DFT results

* VCrPt6 [P4/mmm]: HSE06 magnetization M 0.53 Bohr magnetons per atom
* RbKCd2As2 [P-3m1, #164], (11-20)-oriented surface, 4.5 Å thick: HSE06 electron affinity (EA) 1.40 eV
* Y6NiSn2 [P-62m, #189], Ge atom occupying a Sn lattice site, substitution level 1/6: r²SCAN+SOC ΔE_sub 0.09 eV
* IrNiO4 [P2/c, #13]: LDA density of electronic states g(E) within roughly 0.4 eV on either side of the Fermi level 0.793 states/eV per atom, spin polarisation in the vicinity of the Fermi level 0.32 %, largest atomic spin magnetic moment 0.176 Bohr magnetons
* HfZrTi2Te6 [Pm, #6]: PET-OMat-S (machine-learned potential) VRH shear modulus G 28.57 GPa, Young's modulus E in the Hill approximation 70.71 GPa, largest normal-mode wavenumber at the simulation cell's Brillouin-zone center 266.4 cm^-1, mixing energy relative to ZrTiTe3 and HfTiTe3 in the P21/m structure -0.340 meV per atom, VRH Poisson's ratio 0.238, polycrystalline P-wave velocity 3.426 km s⁻¹
* Pb8S4SeTe3 [P-1, #2], neutral antisite Pb on the S sublattice (site 1 of 2), supercell size: 32 atoms, reference: pure elements: HSE06 (remark: doubtful: it includes the strain energy of another functional's geometry) formation energy 2.93 eV
* TiIrCoAl [P4mm], (110) surface, 6.4 Å film: SG4 work function Φ 4.72 eV
* K2PdCd2Cl8 [C2/m, #12]: r²SCAN cell volume per atom 25.6 Å3/atom
* Hf2Ir [I4/mmm, #139], (100)-oriented surface, 6.5 Å thick: SG4 work function Φ 3.58 eV
* Sc6InS4 [P21/m], neutral In-on-S antisite (site 2 of 2), 44-atom cell: BEEF-vdW density of electronic states g(E) within roughly 0.4 eV on either side of the Fermi level 0.589 states/eV per atom
* HfTi2VSe8 [P2/m, #10], nanosheet, N = 2 layers: PBEsol+DMFT maximum PM-phase persistent d-shell moment 1.209 Bohr magnetons, maximum instantaneous local moment of a d shell 2.031 Bohr magnetons, mass enhancement m*/m 1.946
* VSiGe [P3_212, #153]: PBEsol density of electronic states g(E) within roughly 0.4 eV on either side of the Fermi level 0.499 states/eV per atom, mixing energy relative to VSi2 and VGe2 in the P6222 structure 31.24 meV per atom
* Mg2AgGaSeS3 [Cm, #8]: r²SCAN directional harmonic mean hole mass ⟨1/m_h*⟩⁻¹ 2.261 m_0, median photon energy of the optical transitions 6.771 eV, mixing energy relative to Mg2AgGaS4 and Mg2AgGaSe4 in the I-42m structure 3.649 meV per atom
* Pd2AuSnSb [P3m1, #156], neutral vacancy on the Sb sublattice, 30-site supercell: r²SCAN density of electronic states g(E) within roughly 0.4 eV on either side of the Fermi level 0.349 states/eV per atom
* RuCu3S4 [I-42m, #121], neutral antisite S on the Ru sublattice, supercell size: 32 atoms, reference: pure elements: OFR2 (remark: doubtful: it includes the strain energy of another functional's geometry) formation energy 1.95 eV
* MgRu2Sn2 [P4/mbm, #127], (100)-oriented surface, 3.7 Å thick: HSE06 computed energy gap 0.00 eV
* NbNiGe [I4/mmm], (001) surface, 12.9 Å film: HSEsol (remark: doubtful: it includes the strain energy of another functional's geometry) E_surf 2.25 J/m²
* LaCu2Zn2 [I4/mmm, #139], neutral Cu self-interstitial, 25-site supercell: r²SCAN-L density of electronic states g(E) within roughly 0.4 eV on either side of the Fermi level 0.591 states/eV per atom
* NH4At [P-43m, #215], (110)-oriented surface, 12.3 Å thick: r²SCAN+D3(BJ) E_surf 0.21 J/m²
* Nb2Te3Se3 [Pm, #6]: HSE06+D3(BJ) (remark: doubtful: it includes the strain energy of another functional's geometry) E_form -0.56 eV atom⁻¹
* Ba2GeNAs [P2_1/m, #11], (010)-oriented surface, 8.4 Å thick: r²SCAN IP 2.89 eV
* Y4RhAl [F-43m, #216]: SCAN+rVV10 density of electronic states g(E) within roughly 0.4 eV on either side of the Fermi level 0.787 states/eV per atom
* Zr4N3 [I4/mmm, #139], (100)-oriented surface, 9.1 Å thick: r²SCAN+D3(BJ) E_surf 1.94 J/m²
* Sr3MgIn2, thin film exposing the (110) face, ~9 Å thick, outermost In replaced by Cd: PBEsol work function Φ 2.88 eV
* Cu2ZnGeS4 (copper zinc germanium sulfide) [C2, #5]: PBEsol electron effective mass m* 0.13 m_0
* Nb2Al3 [Fdd2, #43], Zn atom occupying an Al lattice site (10-fold site), substitution level 1/18: r²SCAN density of electronic states g(E) within roughly 0.4 eV on either side of the Fermi level 0.487 states/eV per atom
* MgZrN2 [I4_1/amd, #141], (110)-oriented surface, 7.9 Å thick: HSE06 computed energy gap 1.72 eV
* Li2Mn3Te4 [Cm, #8]: SCAN (remark: doubtful: it includes the strain energy of another functional's geometry) E_form -0.61 eV atom⁻¹
* Li3LuBr6 [C2, #5], neutral vacancy on the Lu sublattice, supercell size: 50 atoms, reference: pure elements: HSE06 (remark: doubtful: it includes the strain energy of another functional's geometry) formation energy 11.18 eV
* CsLaSTe [R3m, #160], (11-20)-oriented surface, 6.7 Å thick: r²SCAN E_surf 0.50 J/m²
* In4P3Sb [R3m, #160], neutral vacancy on the Sb sublattice, 32-site supercell: mBEEF (remark: doubtful) total spin moment per cell 0.491 Bohr magnetons, largest atomic spin magnetic moment 0.055 Bohr magnetons
* Ba2NiO4 [I4/mmm, #139]: v2-sregTM density of electronic states g(E) within roughly 0.4 eV on either side of the Fermi level 0.998 states/eV per atom